Relaxed structures from a DFT study of Mg at the (10-13)[1-210] symmetric tilt grain boundary in hcp Ru

They can include metastable forms and reference structures, such as a clean host or a free molecule. Learned potentials proposed many of the starting structures, and made any amorphous part.

A periodic cell (MgRu131), relaxed in r2SCAN with the first 18 atoms held:
132
Lattice="8.1123 0 0 4.0562 8.2173 0 0 0 26.9493" pbc="T T T"
Ru 2.028 3.546 0
Ru 4.732 3.546 0
Ru 7.436 3.546 0
Ru 4.732 7.315 0
Ru 7.436 7.315 0
Ru 10.14 7.315 0
Ru 2.028 1.068 1.256
Ru 4.732 1.068 1.256
Ru 7.436 1.068 1.256
Ru 3.38 5.482 1.331
Ru 6.084 5.482 1.331
Ru 8.788 5.482 1.331
Ru 3.38 5.482 25.618
Ru 6.084 5.482 25.618
Ru 8.788 5.482 25.618
Ru 2.028 1.068 25.694
Ru 4.732 1.068 25.694
Ru 7.436 1.068 25.694
Ru 3.378 3.076 2.324
Ru 6.082 3.08 2.32
Ru 8.787 3.08 2.32
Ru 4.732 7.537 2.615
Ru 7.436 7.536 2.616
Ru 10.14 7.537 2.615
Ru 4.732 5.097 3.571
Ru 7.435 5.097 3.572
Ru 10.138 5.096 3.571
Ru 2.028 1.342 3.835
Ru 4.732 1.342 3.834
Ru 7.437 1.34 3.839
Ru 6.083 7.103 4.813
Ru 8.787 7.103 4.813
Ru 11.491 7.103 4.811
Ru 3.381 3.338 4.992
Ru 6.085 3.336 4.995
Ru 8.789 3.335 4.995
Ru 0.677 0.893 6.026
Ru 3.379 0.885 6.032
Ru 6.082 0.893 6.026
Ru 4.731 5.328 6.216
Ru 7.437 5.324 6.228
Ru 10.143 5.328 6.216
Ru 2.026 2.891 7.237
Ru 4.734 2.89 7.237
Ru 7.436 2.887 7.243
Ru 6.086 7.326 7.437
Ru 8.79 7.326 7.437
Ru 11.494 7.325 7.432
Ru 3.38 4.882 8.461
Ru 6.081 4.879 8.454
Ru 8.791 4.879 8.454
Ru 0.676 1.113 8.651
Ru 3.382 1.111 8.651
Ru 6.087 1.113 8.651
Ru 4.727 6.881 9.623
Ru 7.436 6.875 9.635
Ru 10.145 6.881 9.623
Ru 2.03 3.123 9.883
Ru 4.732 3.123 9.883
Ru 7.438 3.109 9.903
Ru 2.018 0.697 10.853
Ru 4.743 0.696 10.852
Ru 7.437 0.663 10.864
Ru 6.077 5.153 11.089
Ru 8.798 5.152 11.09
Ru 3.382 5.124 11.156
Ru 3.38 2.724 12.131
Ru 6.078 2.703 12.116
Ru 8.792 2.703 12.116
Ru 4.75 7.129 12.223
Ru 10.126 7.129 12.223
Ru 7.438 7.183 12.191
Ru 2.022 0.889 13.475
Ru 4.741 0.888 13.475
Ru 7.436 0.913 13.475
Ru 4.658 4.664 13.476
Mg 7.435 4.737 13.475
Ru 10.209 4.663 13.475
Ru 4.748 7.13 14.726
Ru 10.125 7.13 14.726
Ru 3.38 2.722 14.82
Ru 6.08 2.703 14.835
Ru 8.793 2.702 14.835
Ru 7.436 7.183 14.759
Ru 3.381 5.124 15.794
Ru 6.077 5.153 15.86
Ru 8.798 5.152 15.861
Ru 2.018 0.696 16.098
Ru 4.743 0.696 16.099
Ru 7.437 0.664 16.086
Ru 7.437 3.109 17.047
Ru 2.029 3.123 17.066
Ru 4.732 3.122 17.066
Ru 4.727 6.879 17.327
Ru 7.436 6.874 17.315
Ru 10.145 6.88 17.327
Ru 0.674 1.113 18.299
Ru 3.381 1.111 18.299
Ru 6.087 1.113 18.299
Ru 3.38 4.881 18.489
Ru 6.08 4.878 18.496
Ru 8.791 4.878 18.497
Ru 6.085 7.326 19.512
Ru 8.789 7.326 19.512
Ru 11.493 7.326 19.517
Ru 2.027 2.889 19.712
Ru 4.734 2.889 19.713
Ru 7.436 2.886 19.707
Ru 4.73 5.329 20.734
Ru 7.436 5.324 20.722
Ru 10.142 5.328 20.734
Ru 0.677 0.892 20.925
Ru 3.379 0.883 20.918
Ru 6.082 0.892 20.925
Ru 3.38 3.338 21.957
Ru 6.085 3.336 21.954
Ru 8.789 3.336 21.954
Ru 6.084 7.102 22.137
Ru 8.787 7.102 22.137
Ru 11.492 7.103 22.139
Ru 2.028 1.343 23.115
Ru 4.732 1.343 23.116
Ru 7.437 1.341 23.111
Ru 4.733 5.097 23.379
Ru 7.436 5.096 23.378
Ru 10.139 5.097 23.379
Ru 4.732 7.537 24.334
Ru 7.436 7.536 24.334
Ru 10.14 7.537 24.334
Ru 3.378 3.076 24.626
Ru 6.083 3.08 24.63
Ru 8.787 3.08 24.63

A periodic cell (MgRu131), relaxed in r2SCAN with the first 18 atoms held:
132
Lattice="8.1123 0 0 4.0562 8.2173 0 0 0 26.9493" pbc="T T T"
Ru 2.028 3.546 0
Ru 4.732 3.546 0
Ru 7.436 3.546 0
Ru 4.732 7.315 0
Ru 7.436 7.315 0
Ru 10.14 7.315 0
Ru 2.028 1.068 1.256
Ru 4.732 1.068 1.256
Ru 7.436 1.068 1.256
Ru 3.38 5.482 1.331
Ru 6.084 5.482 1.331
Ru 8.788 5.482 1.331
Ru 3.38 5.482 25.618
Ru 6.084 5.482 25.618
Ru 8.788 5.482 25.618
Ru 2.028 1.068 25.694
Ru 4.732 1.068 25.694
Ru 7.436 1.068 25.694
Ru 3.378 3.083 2.32
Ru 6.081 3.079 2.323
Ru 8.787 3.079 2.322
Ru 4.731 7.54 2.617
Ru 7.436 7.539 2.618
Ru 10.141 7.54 2.617
Ru 4.73 5.1 3.569
Ru 7.435 5.099 3.573
Ru 10.141 5.101 3.569
Ru 2.029 1.347 3.837
Ru 4.732 1.346 3.837
Ru 7.436 1.343 3.841
Ru 6.082 7.104 4.815
Ru 8.787 7.104 4.815
Ru 11.491 7.104 4.819
Ru 3.38 3.329 5.011
Ru 6.084 3.341 4.994
Ru 8.789 3.341 4.993
Ru 0.675 0.89 6.037
Ru 3.379 0.892 6.037
Ru 6.083 0.89 6.037
Ru 4.732 5.333 6.222
Ru 7.437 5.331 6.225
Ru 10.14 5.333 6.222
Ru 2.029 2.898 7.243
Ru 4.731 2.897 7.243
Ru 7.436 2.895 7.238
Ru 6.083 7.329 7.431
Ru 8.793 7.33 7.432
Ru 11.493 7.323 7.451
Ru 3.38 4.883 8.475
Ru 6.085 4.889 8.465
Ru 8.787 4.889 8.465
Ru 0.68 1.12 8.644
Ru 6.084 1.119 8.643
Ru 3.381 1.118 8.669
Ru 4.744 6.887 9.638
Ru 7.436 6.906 9.631
Ru 10.128 6.886 9.638
Ru 2.019 3.136 9.889
Ru 4.744 3.137 9.889
Ru 7.437 3.131 9.904
Ru 2.019 0.707 10.834
Ru 4.743 0.707 10.834
Ru 7.436 0.7 10.839
Ru 6.056 5.099 11.12
Ru 8.82 5.099 11.12
Ru 3.382 5.129 11.154
Ru 3.379 2.708 12.148
Ru 6.086 2.727 12.149
Ru 8.785 2.727 12.149
Ru 4.668 7.145 12.213
Ru 10.21 7.142 12.214
Mg 7.439 7.066 12.286
Ru 2.006 0.921 13.498
Ru 4.754 0.922 13.499
Ru 7.437 0.889 13.469
Ru 7.433 4.632 13.529
Ru 4.736 4.678 13.472
Ru 10.13 4.678 13.473
Ru 4.753 7.137 14.721
Ru 10.119 7.138 14.721
Ru 3.379 2.73 14.803
Ru 6.076 2.719 14.809
Ru 8.796 2.719 14.809
Ru 7.437 7.128 14.814
Ru 3.381 5.129 15.801
Ru 6.085 5.122 15.802
Ru 8.789 5.122 15.802
Ru 2.021 0.68 16.098
Ru 4.739 0.681 16.098
Ru 7.436 0.666 16.095
Ru 7.437 3.108 17.047
Ru 2.032 3.116 17.061
Ru 4.729 3.116 17.061
Ru 4.727 6.875 17.318
Ru 7.436 6.874 17.322
Ru 10.145 6.876 17.318
Ru 0.677 1.112 18.296
Ru 3.38 1.117 18.299
Ru 6.083 1.112 18.296
Ru 3.379 4.879 18.481
Ru 6.085 4.873 18.479
Ru 8.785 4.873 18.479
Ru 6.083 7.318 19.508
Ru 8.79 7.318 19.508
Ru 11.493 7.323 19.51
Ru 2.027 2.885 19.707
Ru 4.733 2.886 19.707
Ru 7.436 2.888 19.71
Ru 4.732 5.326 20.725
Ru 7.436 5.325 20.724
Ru 10.14 5.326 20.725
Ru 0.674 0.89 20.922
Ru 3.379 0.887 20.919
Ru 6.083 0.89 20.922
Ru 3.381 3.335 21.954
Ru 6.084 3.334 21.952
Ru 8.789 3.335 21.952
Ru 6.084 7.098 22.131
Ru 8.788 7.098 22.131
Ru 11.491 7.099 22.132
Ru 2.028 1.338 23.111
Ru 4.732 1.338 23.111
Ru 7.436 1.339 23.112
Ru 4.732 5.095 23.376
Ru 7.436 5.096 23.377
Ru 10.139 5.094 23.375
Ru 4.732 7.537 24.332
Ru 7.436 7.536 24.331
Ru 10.14 7.536 24.333
Ru 3.378 3.079 24.628
Ru 6.082 3.08 24.629
Ru 8.786 3.079 24.628

A periodic cell (MgRu131), relaxed in r2SCAN with the first 18 atoms held:
132
Lattice="8.1123 0 0 4.0562 8.2173 0 0 0 26.9493" pbc="T T T"
Ru 2.028 3.546 0
Ru 4.732 3.546 0
Ru 7.436 3.546 0
Ru 4.732 7.315 0
Ru 7.436 7.315 0
Ru 10.14 7.315 0
Ru 2.028 1.068 1.256
Ru 4.732 1.068 1.256
Ru 7.436 1.068 1.256
Ru 3.38 5.482 1.331
Ru 6.084 5.482 1.331
Ru 8.788 5.482 1.331
Ru 3.38 5.482 25.618
Ru 6.084 5.482 25.618
Ru 8.788 5.482 25.618
Ru 2.028 1.068 25.694
Ru 4.732 1.068 25.694
Ru 7.436 1.068 25.694
Ru 3.379 3.078 2.32
Ru 6.082 3.08 2.322
Ru 8.786 3.079 2.32
Ru 4.731 7.539 2.615
Ru 7.437 7.539 2.615
Ru 10.14 7.531 2.623
Ru 4.733 5.096 3.577
Ru 7.434 5.096 3.577
Ru 10.14 5.098 3.574
Ru 2.028 1.342 3.836
Ru 4.734 1.342 3.836
Ru 7.435 1.343 3.836
Ru 6.083 7.104 4.814
Ru 8.79 7.103 4.819
Ru 11.489 7.103 4.819
Ru 3.387 3.337 4.989
Ru 6.085 3.334 5.004
Ru 8.782 3.337 4.988
Ru 0.675 0.894 6.024
Ru 3.378 0.894 6.025
Ru 6.084 0.89 6.037
Ru 4.738 5.328 6.216
Ru 7.431 5.328 6.216
Ru 10.14 5.321 6.242
Ru 2.029 2.903 7.194
Ru 4.727 2.891 7.25
Ru 7.441 2.891 7.25
Ru 6.085 7.33 7.445
Ru 8.778 7.342 7.444
Ru 11.505 7.341 7.444
Ru 3.391 4.913 8.43
Ru 8.776 4.915 8.43
Ru 6.084 4.882 8.468
Ru 0.663 1.094 8.645
Ru 3.395 1.095 8.645
Ru 6.086 1.116 8.665
Ru 4.73 6.875 9.641
Ru 7.438 6.874 9.64
Ru 10.14 6.866 9.638
Mg 2.028 3.136 9.899
Ru 4.776 3.117 9.904
Ru 7.394 3.118 9.903
Ru 2.028 0.651 10.91
Ru 4.725 0.682 10.861
Ru 7.445 0.682 10.861
Ru 6.086 5.132 11.155
Ru 3.391 5.166 11.181
Ru 8.781 5.165 11.181
Ru 3.379 2.721 12.201
Ru 6.083 2.734 12.162
Ru 8.788 2.721 12.201
Ru 4.719 7.125 12.232
Ru 7.452 7.126 12.232
Ru 10.142 7.15 12.223
Ru 2.027 0.934 13.479
Ru 4.742 0.896 13.494
Ru 7.428 0.895 13.495
Ru 4.73 4.667 13.498
Ru 7.432 4.667 13.498
Ru 10.138 4.665 13.484
Ru 4.721 7.135 14.739
Ru 7.448 7.135 14.738
Ru 10.14 7.146 14.743
Ru 3.386 2.724 14.831
Ru 6.084 2.728 14.818
Ru 8.781 2.725 14.831
Ru 3.384 5.129 15.806
Ru 6.085 5.132 15.809
Ru 8.786 5.129 15.805
Ru 2.028 0.659 16.098
Ru 4.732 0.674 16.105
Ru 7.436 0.674 16.106
Ru 2.028 3.103 17.051
Ru 4.733 3.116 17.067
Ru 7.436 3.116 17.067
Ru 4.732 6.87 17.324
Ru 7.436 6.87 17.323
Ru 10.14 6.869 17.325
Ru 0.677 1.111 18.303
Ru 3.379 1.111 18.303
Ru 6.084 1.111 18.303
Ru 3.378 4.877 18.486
Ru 6.083 4.877 18.486
Ru 8.789 4.877 18.486
Ru 6.085 7.322 19.513
Ru 8.788 7.322 19.515
Ru 11.494 7.322 19.514
Ru 2.028 2.885 19.709
Ru 4.731 2.885 19.711
Ru 7.437 2.885 19.712
Ru 4.732 5.324 20.728
Ru 7.436 5.324 20.728
Ru 10.14 5.323 20.726
Ru 0.675 0.888 20.924
Ru 3.379 0.888 20.924
Ru 6.083 0.886 20.923
Ru 3.38 3.334 21.954
Ru 6.085 3.333 21.953
Ru 8.789 3.333 21.954
Ru 6.083 7.097 22.135
Ru 8.788 7.098 22.135
Ru 11.492 7.098 22.135
Ru 2.028 1.338 23.113
Ru 4.732 1.339 23.113
Ru 7.436 1.339 23.113
Ru 4.731 5.095 23.378
Ru 7.436 5.095 23.378
Ru 10.14 5.094 23.378
Ru 4.732 7.536 24.334
Ru 7.436 7.536 24.334
Ru 10.14 7.535 24.334
Ru 3.378 3.079 24.63
Ru 6.082 3.079 24.628
Ru 8.787 3.079 24.63

A periodic cell (MgRu131), relaxed in r2SCAN with the first 18 atoms held:
132
Lattice="8.1123 0 0 4.0562 8.2173 0 0 0 26.9493" pbc="T T T"
Ru 2.028 3.546 0
Ru 4.732 3.546 0
Ru 7.436 3.546 0
Ru 4.732 7.315 0
Ru 7.436 7.315 0
Ru 10.14 7.315 0
Ru 2.028 1.068 1.256
Ru 4.732 1.068 1.256
Ru 7.436 1.068 1.256
Ru 3.38 5.482 1.331
Ru 6.084 5.482 1.331
Ru 8.788 5.482 1.331
Ru 3.38 5.482 25.618
Ru 6.084 5.482 25.618
Ru 8.788 5.482 25.618
Ru 2.028 1.068 25.694
Ru 4.732 1.068 25.694
Ru 7.436 1.068 25.694
Ru 3.378 3.08 2.322
Ru 6.082 3.079 2.324
Ru 8.786 3.079 2.322
Ru 4.733 7.537 2.618
Ru 7.436 7.537 2.618
Ru 10.141 7.535 2.619
Ru 4.731 5.098 3.574
Ru 7.436 5.098 3.574
Ru 10.14 5.098 3.572
Ru 2.029 1.341 3.838
Ru 4.733 1.342 3.84
Ru 7.436 1.342 3.84
Ru 6.084 7.101 4.818
Ru 8.789 7.103 4.814
Ru 11.49 7.103 4.815
Ru 3.381 3.339 4.998
Ru 6.085 3.337 4.998
Ru 8.788 3.339 4.998
Ru 0.675 0.892 6.03
Ru 3.38 0.892 6.03
Ru 6.083 0.891 6.036
Ru 4.732 5.329 6.223
Ru 7.438 5.329 6.223
Ru 10.141 5.322 6.236
Ru 2.028 2.891 7.243
Ru 4.734 2.887 7.248
Ru 7.435 2.886 7.248
Ru 6.086 7.329 7.437
Ru 8.789 7.326 7.439
Ru 11.495 7.326 7.439
Ru 3.379 4.882 8.471
Ru 6.085 4.885 8.47
Ru 8.79 4.883 8.471
Ru 0.673 1.119 8.648
Ru 3.387 1.118 8.648
Ru 6.086 1.112 8.668
Ru 4.735 6.885 9.63
Ru 7.435 6.886 9.63
Ru 10.141 6.877 9.639
Ru 2.029 3.11 9.903
Ru 4.735 3.124 9.884
Ru 7.436 3.124 9.884
Ru 2.029 0.681 10.839
Ru 4.72 0.685 10.862
Ru 7.45 0.685 10.862
Ru 3.393 5.149 11.146
Ru 8.779 5.15 11.146
Ru 6.087 5.151 11.151
Ru 6.084 2.748 12.136
Ru 3.382 2.766 12.11
Ru 8.786 2.766 12.111
Ru 4.703 7.113 12.241
Ru 7.469 7.112 12.241
Ru 10.143 7.155 12.214
Mg 2.03 0.896 13.475
Ru 4.816 0.901 13.475
Ru 7.356 0.903 13.475
Ru 4.724 4.656 13.476
Ru 7.44 4.657 13.475
Ru 10.139 4.652 13.476
Ru 4.703 7.114 14.709
Ru 7.468 7.113 14.709
Ru 10.141 7.156 14.736
Ru 6.084 2.746 14.815
Ru 3.383 2.765 14.84
Ru 8.787 2.766 14.839
Ru 3.393 5.149 15.803
Ru 6.086 5.15 15.799
Ru 8.778 5.149 15.803
Ru 2.029 0.681 16.111
Ru 4.72 0.685 16.088
Ru 7.449 0.685 16.088
Ru 2.028 3.111 17.046
Ru 4.734 3.124 17.066
Ru 7.435 3.124 17.066
Ru 4.734 6.884 17.32
Ru 7.434 6.884 17.32
Ru 10.141 6.875 17.311
Ru 0.671 1.118 18.302
Ru 3.386 1.119 18.302
Ru 6.085 1.112 18.282
Ru 3.378 4.882 18.479
Ru 6.084 4.884 18.48
Ru 8.79 4.883 18.479
Ru 6.085 7.329 19.512
Ru 8.788 7.327 19.51
Ru 11.494 7.327 19.511
Ru 2.028 2.89 19.707
Ru 4.734 2.886 19.701
Ru 7.436 2.886 19.702
Ru 4.731 5.329 20.726
Ru 7.437 5.329 20.726
Ru 10.141 5.322 20.714
Ru 0.675 0.891 20.921
Ru 3.38 0.891 20.92
Ru 6.084 0.891 20.915
Ru 3.381 3.339 21.951
Ru 6.085 3.338 21.951
Ru 8.789 3.339 21.951
Ru 6.084 7.101 22.132
Ru 8.789 7.103 22.135
Ru 11.491 7.103 22.135
Ru 2.028 1.342 23.112
Ru 4.732 1.343 23.11
Ru 7.437 1.343 23.11
Ru 4.731 5.097 23.376
Ru 7.436 5.098 23.376
Ru 10.14 5.098 23.379
Ru 4.732 7.538 24.332
Ru 7.436 7.538 24.332
Ru 10.14 7.536 24.33
Ru 3.378 3.08 24.628
Ru 6.083 3.079 24.626
Ru 8.786 3.08 24.628

A periodic cell (MgRu131), relaxed in r2SCAN with the first 18 atoms held:
132
Lattice="8.1123 0 0 4.0562 8.2173 0 0 0 26.9493" pbc="T T T"
Ru 2.028 3.546 0
Ru 4.732 3.546 0
Ru 7.436 3.546 0
Ru 4.732 7.315 0
Ru 7.436 7.315 0
Ru 10.14 7.315 0
Ru 2.028 1.068 1.256
Ru 4.732 1.068 1.256
Ru 7.436 1.068 1.256
Ru 3.38 5.482 1.331
Ru 6.084 5.482 1.331
Ru 8.788 5.482 1.331
Ru 3.38 5.482 25.618
Ru 6.084 5.482 25.618
Ru 8.788 5.482 25.618
Ru 2.028 1.068 25.694
Ru 4.732 1.068 25.694
Ru 7.436 1.068 25.694
Ru 3.377 3.08 2.32
Ru 6.083 3.08 2.32
Ru 8.786 3.08 2.321
Ru 4.732 7.538 2.615
Ru 7.437 7.538 2.614
Ru 10.14 7.538 2.614
Ru 4.731 5.098 3.569
Ru 7.437 5.1 3.568
Ru 10.138 5.1 3.568
Ru 2.029 1.34 3.837
Ru 4.733 1.345 3.829
Ru 7.437 1.34 3.837
Ru 6.085 7.104 4.81
Ru 8.788 7.095 4.821
Ru 11.49 7.105 4.81
Ru 3.382 3.336 4.99
Ru 6.084 3.337 4.991
Ru 8.789 3.332 5.003
Ru 0.675 0.888 6.031
Ru 3.379 0.891 6.022
Ru 6.084 0.891 6.022
Ru 4.733 5.331 6.214
Ru 7.437 5.327 6.223
Ru 10.143 5.327 6.223
Ru 2.03 2.889 7.228
Ru 4.732 2.89 7.24
Ru 7.436 2.889 7.228
Ru 6.086 7.32 7.44
Ru 8.79 7.323 7.434
Ru 11.494 7.32 7.44
Ru 3.385 4.888 8.456
Ru 6.079 4.889 8.455
Ru 8.789 4.87 8.476
Ru 3.384 1.115 8.642
Ru 6.085 1.116 8.642
Ru 0.678 1.119 8.654
Ru 4.733 6.868 9.635
Ru 7.428 6.89 9.629
Ru 10.15 6.89 9.629
Ru 2.039 3.133 9.853
Ru 4.734 3.131 9.884
Ru 7.428 3.132 9.854
Ru 2.037 0.661 10.837
Ru 7.43 0.661 10.836
Ru 4.733 0.694 10.852
Ru 8.791 5.172 11.072
Ru 3.366 5.123 11.157
Ru 6.104 5.123 11.156
Ru 3.424 2.731 12.143
Ru 6.039 2.732 12.143
Mg 8.788 2.72 12.168
Ru 7.443 7.139 12.209
Ru 10.138 7.139 12.209
Ru 4.734 7.152 12.208
Ru 2.069 0.815 13.511
Ru 7.4 0.815 13.511
Ru 4.734 0.873 13.486
Ru 4.73 4.673 13.479
Ru 7.418 4.708 13.536
Ru 10.153 4.708 13.537
Ru 7.417 7.159 14.742
Ru 10.16 7.159 14.742
Ru 3.37 2.728 14.802
Ru 6.095 2.727 14.803
Ru 4.732 7.166 14.755
Ru 8.788 2.735 14.86
Ru 3.383 5.127 15.82
Ru 6.084 5.126 15.82
Ru 8.789 5.118 15.808
Ru 2.027 0.687 16.115
Ru 4.732 0.672 16.106
Ru 7.438 0.688 16.116
Ru 4.732 3.112 17.045
Ru 2.031 3.123 17.064
Ru 7.433 3.124 17.064
Ru 4.732 6.874 17.329
Ru 7.44 6.871 17.322
Ru 10.136 6.871 17.321
Ru 0.676 1.114 18.314
Ru 3.382 1.115 18.307
Ru 6.083 1.115 18.307
Ru 3.382 4.875 18.482
Ru 6.081 4.876 18.483
Ru 8.787 4.882 18.49
Ru 6.085 7.325 19.518
Ru 8.789 7.319 19.512
Ru 11.492 7.324 19.518
Ru 2.028 2.888 19.714
Ru 4.732 2.888 19.71
Ru 7.436 2.888 19.714
Ru 4.732 5.327 20.728
Ru 7.435 5.328 20.731
Ru 10.141 5.329 20.731
Ru 0.675 0.889 20.926
Ru 3.379 0.891 20.927
Ru 6.083 0.891 20.927
Ru 3.381 3.335 21.954
Ru 6.084 3.335 21.954
Ru 8.789 3.336 21.957
Ru 6.083 7.099 22.137
Ru 8.788 7.1 22.139
Ru 11.492 7.099 22.137
Ru 2.028 1.34 23.114
Ru 4.732 1.337 23.111
Ru 7.436 1.34 23.115
Ru 4.732 5.096 23.378
Ru 7.435 5.095 23.378
Ru 10.14 5.095 23.378
Ru 4.732 7.537 24.335
Ru 7.436 7.537 24.334
Ru 10.14 7.537 24.334
Ru 3.378 3.08 24.631
Ru 6.082 3.079 24.631
Ru 8.787 3.078 24.63

A periodic cell (MgRu131), relaxed in r2SCAN with the first 18 atoms held:
132
Lattice="8.1123 0 0 4.0562 8.2173 0 0 0 26.9493" pbc="T T T"
Ru 2.028 3.546 0
Ru 4.732 3.546 0
Ru 7.436 3.546 0
Ru 4.732 7.315 0
Ru 7.436 7.315 0
Ru 10.14 7.315 0
Ru 2.028 1.068 1.256
Ru 4.732 1.068 1.256
Ru 7.436 1.068 1.256
Ru 3.38 5.482 1.331
Ru 6.084 5.482 1.331
Ru 8.788 5.482 1.331
Ru 3.38 5.482 25.618
Ru 6.084 5.482 25.618
Ru 8.788 5.482 25.618
Ru 2.028 1.068 25.694
Ru 4.732 1.068 25.694
Ru 7.436 1.068 25.694
Ru 3.379 3.083 2.315
Ru 6.082 3.083 2.315
Ru 8.787 3.08 2.321
Ru 4.732 7.539 2.618
Ru 7.437 7.541 2.615
Ru 10.14 7.541 2.615
Ru 4.731 5.099 3.575
Ru 7.434 5.099 3.57
Ru 10.142 5.099 3.571
Ru 2.029 1.346 3.834
Ru 4.732 1.334 3.846
Ru 7.436 1.346 3.834
Ru 6.083 7.103 4.821
Ru 8.787 7.105 4.819
Ru 11.492 7.103 4.821
Ru 3.382 3.34 4.993
Ru 6.084 3.341 4.993
Ru 8.789 3.34 4.994
Ru 0.675 0.898 6.026
Ru 3.381 0.899 6.031
Ru 6.083 0.898 6.031
Ru 4.733 5.332 6.23
Ru 7.432 5.335 6.213
Ru 10.147 5.335 6.214
Ru 2.028 2.9 7.238
Ru 4.733 2.895 7.248
Ru 7.437 2.9 7.237
Ru 6.08 7.332 7.432
Ru 8.789 7.326 7.449
Ru 11.499 7.331 7.432
Ru 8.789 4.909 8.422
Ru 3.374 4.888 8.477
Ru 6.091 4.888 8.477
Ru 0.678 1.125 8.654
Ru 3.373 1.137 8.653
Ru 6.095 1.137 8.653
Ru 4.733 6.881 9.627
Ru 7.428 6.909 9.601
Ru 10.15 6.908 9.602
Ru 2.043 3.107 9.89
Ru 4.734 3.126 9.904
Ru 7.424 3.106 9.89
Ru 2.026 0.689 10.854
Ru 4.733 0.671 10.859
Ru 7.44 0.688 10.855
Ru 3.427 5.131 11.159
Ru 6.043 5.131 11.159
Mg 8.79 5.108 11.172
Ru 3.37 2.734 12.148
Ru 6.093 2.734 12.148
Ru 8.788 2.679 12.19
Ru 4.735 7.152 12.218
Ru 7.415 7.176 12.232
Ru 10.165 7.176 12.232
Ru 2.049 0.866 13.474
Ru 4.734 0.891 13.476
Ru 7.417 0.865 13.473
Ru 4.729 4.662 13.485
Ru 7.41 4.674 13.556
Ru 10.162 4.673 13.556
Ru 4.732 7.137 14.739
Ru 7.434 7.125 14.737
Ru 10.144 7.126 14.738
Ru 3.386 2.719 14.822
Ru 6.079 2.718 14.823
Ru 8.788 2.737 14.806
Ru 3.382 5.119 15.808
Ru 6.085 5.12 15.809
Ru 8.79 5.12 15.821
Ru 2.029 0.667 16.103
Ru 4.732 0.665 16.103
Ru 7.436 0.668 16.103
Ru 2.03 3.107 17.06
Ru 4.732 3.108 17.063
Ru 7.436 3.107 17.06
Ru 4.732 6.861 17.32
Ru 7.437 6.869 17.33
Ru 10.14 6.869 17.33
Ru 0.676 1.109 18.304
Ru 3.38 1.106 18.301
Ru 6.085 1.106 18.301
Ru 3.379 4.873 18.488
Ru 6.083 4.873 18.488
Ru 8.788 4.869 18.482
Ru 6.084 7.317 19.514
Ru 8.789 7.319 19.52
Ru 11.494 7.317 19.514
Ru 2.028 2.881 19.71
Ru 4.732 2.88 19.71
Ru 7.436 2.881 19.71
Ru 4.732 5.321 20.727
Ru 7.436 5.322 20.729
Ru 10.14 5.322 20.729
Ru 0.675 0.884 20.921
Ru 3.379 0.886 20.924
Ru 6.084 0.885 20.923
Ru 3.381 3.332 21.953
Ru 6.085 3.332 21.953
Ru 8.789 3.333 21.954
Ru 6.083 7.096 22.136
Ru 8.788 7.095 22.134
Ru 11.492 7.096 22.136
Ru 2.028 1.336 23.112
Ru 4.733 1.339 23.113
Ru 7.436 1.337 23.112
Ru 4.732 5.093 23.378
Ru 7.436 5.093 23.379
Ru 10.14 5.093 23.379
Ru 4.732 7.535 24.334
Ru 7.436 7.535 24.333
Ru 10.14 7.535 24.333
Ru 3.378 3.078 24.629
Ru 6.083 3.079 24.63
Ru 8.787 3.078 24.629
